Calculated properties

- wet chemical oxidation of the Si-Si bond of Si(SiH3)(OH)2-SiH3 (Si cluster model) with aqueous H2O2, 4 extra explicit H2O, [etchant] = 1 M, multistep oxidation pathway: ωB97M-V/C-PCM//B3LYP-D4 (remark: this method missed its lab check; the change with temperature is unreliable) log10 of the Eyring rate per bond in s⁻¹ (80 °C, 1 mol/L of etchant) -2.8
- Si2N2O/Si(001), Si atom (bonded to 4 N at 1.70 to 1.84 Å; 1.9 Å from the defect's centre; 3.6 Å into the amorphous Si2N2O from the other interface) at an N vacancy (charge +1; 4.6 Å into the amorphous Si2N2O from the interface) in a stack: HSE06 ΔSCF (remark: atoms' shifts narrowly missed their lab check; one small model of the interface; the frozen core made Si's shifts 12% too large in test molecules; includes this model's interface dipole) core-level Si 2p binding-energy shift (relative to the mean line inside the Si without the defect) 3.37 eV
- non-crystalline In-Zn oxide of metal composition In:Zn = 1:2, Zn atom (bonded to 4 O; 3.97 Å from the defect) at an O vacancy with one H 2.6 Å away (charge -1; as H on metal; the missing O was bonded to 2 In and 1 Zn; the metals nearest to the vacant site are Zn at 1.7 Å, In at 1.7 Å, In at 1.9 Å, In at 3.2 Å and Zn at 3.7 Å): DFT (r2SCAN) (remark: such values missed their lab check; a learned potential made the glass; metals trap two of the electrons, and in HSE06 such forms are almost never as stable as charge +1) quadrupole coupling C_Q of ⁶⁷Zn 16.9 MHz, field-gradient asymmetry η 0.65
- 4H-SiC (P63mc), Re on Si's site, 4H polytype, hexagonal (h) Si site, charge +1, 2 unpaired electrons: DFT (PBEsol) (remark: from a small supercell, whose images affect the defect strongly) distance from Re to C (the 4 nearest C) 1.98 Å, stretching force constant between Re and C (the 4 nearest C) 15.6 eV/Å²
- bare GaAs(110), Cl atom (in Cl2HSi; bonded to Si; one of 2 alike) of reacted SiHCl3 (split into Cl2HSi (on As) and Cl (on Ga)), coverage 0.74 per nm²: PBEsol ΔSCF on r2SCAN+rVV10 geometries (remark: not checked against measurements; other products may be lower) core-level Cl 2p3/2 binding-energy shift (relative to Cl bonded to Si in gaseous SiHCl3) -1.78 eV
- gas-phase abstraction Ti(N(CH3)2)2Cl2 + NH2 → Ti(CH3NCH2)(N(CH3)2)Cl2 + NH3: ωB97M-V//ωB97X-D3(BJ) (remark: this method missed its lab check on activation energies) activation enthalpy at 298 K (from separated reactants, doublet path) 3.4 kJ/mol
- amorphous Al2O3 on amorphous InGaZn4O7, In atom (bonded to 6 O at 2.13 to 2.31 Å; bonded to the added O; 0.7 Å into the amorphous InGaZn4O7 from the interface) at interstitial O (charge 0; 1.4 Å into the amorphous Al2O3 from the interface) in a stack: HSE06 ΔSCF (remark: atoms' shifts narrowly missed their lab check; one small model of the interface; includes a wider rearrangement of the stack; atoms move off their sites) core-level In 3d binding-energy shift (relative to the mean line inside the amorphous InGaZn4O7 without the defect) 0.38 eV
- Ru impurity at the Σ9 (114)[1-10] symmetric tilt grain boundary in face-centered cubic Cu, solute concentration at the boundary of 1 atom/1.08 nm²: RPBE (remark: the same calculation in r2SCAN missed its lab check) segregation energy from a substitutional site in bulk Cu (negative if bound) (most stable site) -0.11 eV